Compound	Symmetry	Method	Heat of formation [eV atom⁻¹]
AlCuRu	#216	r2SCAN meta-GGA	0.19